Simulation summary

YP5O14 (space group C2/c, no. 15), O(i) defect by r2SCAN with HSE06 band edges → transition level above valence band (+2/+1) 0.20 eV
KCu3Te2 (space group C2/m, no. 12), F(Te) defect, crystallographic site 4i, (x, y, z) = (0.48, 0, 0.75) by HSE06 → transition level above valence band (+1/-1) 0.15 eV, transition level below conduction band (+1/-1) 1.21 eV